Simulation summary

Compound	Case	Theory	Remark	Result
elemental silicon	pair made of nitrogen at a substitutional site and aluminum at a substitutional site, most favourable atomic arrangement for each defect charge	DD-r²SCAN	-	Ω_rel for q = -1 with E_F at the valence-band maximum -14.0 Å³; charge-state -1 relaxation volume, Fermi level pinned to the conduction band edge -11.3 Å³; lower bound over defect orientations of the formation energy change per unit tensile biaxial strain in the (001) plane, charge -1, Fermi level at VBM 92 meV/%; maximum dE_f/dε over defect orientations for biaxial tensile strain in the (001) plane, q = -1, E_F at the VBM 145 meV/%; strain derivative of the defect formation energy for uniaxial stress along [110] (tensile strain positive), charge state -1, E_F at the VBM, minimum over defect orientations -14 meV/%; maximum strain derivative of the defect formation energy over orientations, uniaxial tension along [110], charge state -1, Fermi level at the VBM 116 meV/%
gallium mononitride	pair made of a missing nitrogen atom and lithium on the gallium site, most favourable atomic arrangement for each defect charge	DFT-HSE06	not checked against measurements	lowest principal value of the force dipole tensor at defect charge q = +1, Fermi level at the top of the valence band (positive when it dilates the crystal) 7.9 eV; intermediate principal value of the elastic dipole tensor (positive = expansive) for charge state +1, Fermi level at the VBM 11.1 eV; elastic dipole tensor, max. principal value (q = +1, E_F at VBM, > 0 for expansion) 12.5 eV